r²SCAN+rVV10 predicts that Rb3Bi2NpSe6 (C2/m) has an average Bader charge of Rb of 0.78 e, an average Bader charge of Bi of 1.19 e, an average Bader charge of Np of 1.80 e and an average Bader charge of Se of -1.09 e.
DFT (r2SCAN) predicts that Tm3Ni6Al2 (Im-3m) has an average Bader charge of Tm of 1.34 e, an average Bader charge of Ni of -1.08 e and an average Bader charge of Al of 1.23 e.
r²SCAN+rVV10 predicts that Y2HfS5 (Cmcm) has an average Bader charge of Y of 2.04 e, an average Bader charge of Hf of 2.29 e and an average Bader charge of S of -1.27 e.
r²SCAN+rVV10 gives RbNaHfS3 (C2/c) an average Bader charge of Rb of 0.83 e, an average Bader charge of Na of 0.86 e, an average Bader charge of Hf of 2.18 e and an average Bader charge of S of -1.29 e.
DFT (r2SCAN) gives Ti2Pd (Cmcm) an average Bader charge of Ti of 0.62 e and an average Bader charge of Pd of -1.24 e.
DFT (r2SCAN) predicts that Ca2Rh5ZnB2 (P4/mbm) has an average Bader charge of Ca of 1.30 e, an average Bader charge of Rh of -0.54 e, an average Bader charge of Zn of 0.22 e and an average Bader charge of B of -0.06 e.
DFT (r2SCAN) gives AuZn2Sn (Cm) an average Bader charge of Au of -0.84 e, an average Bader charge of Zn of 0.28 e and an average Bader charge of Sn of 0.28 e.
r²SCAN+U gives GdCu(SeO3)2Cl (P-1) an average Bader charge of Gd of 2.27 e, an average Bader charge of Cu of 1.22 e, an average Bader charge of Se of 2.09 e, an average Bader charge of Cl of -0.66 e and an average Bader charge of O of -1.17 e.
r²SCAN+rVV10 gives Y6C2I7 (C2/m) an average Bader charge of Y of 1.69 e, an average Bader charge of C of -2.46 e and an average Bader charge of I of -0.74 e.
DFT (r2SCAN) gives Ti3V3Pd2 (R32) an average Bader charge of Ti of 1.04 e, an average Bader charge of V of 0.31 e and an average Bader charge of Pd of -2.03 e.
DFT (r2SCAN) predicts that α-LiAlSiO4 (R3) has an average Bader charge of Li of 0.90 e, an average Bader charge of Al of 2.58 e, an average Bader charge of Si of 3.33 e and an average Bader charge of O of -1.70 e.
r²SCAN+rVV10 predicts that MnGa2Te3S (P1) has an average Bader charge of Mn of 1.03 e, an average Bader charge of Ga of 0.84 e, an average Bader charge of Te of -0.58 e and an average Bader charge of S of -0.98 e.
DFT (r2SCAN) gives La3Ga3Al8 (Immm) an average Bader charge of La of 1.28 e, an average Bader charge of Ga of -0.88 e and an average Bader charge of Al of -0.15 e.
DFT (r2SCAN) gives Gd4PdCd (F-43m) an average Bader charge of Gd of 0.87 e, an average Bader charge of Pd of -2.15 e and an average Bader charge of Cd of -1.33 e.
DFT (r2SCAN) gives WRh3Pt (P-1) an average Bader charge of W of 1.10 e, an average Bader charge of Rh of -0.20 e and an average Bader charge of Pt of -0.50 e.
r²SCAN+rVV10 predicts that TiTeS (P3m1) has an average Bader charge of Ti of 1.65 e, an average Bader charge of Te of -0.60 e and an average Bader charge of S of -1.04 e.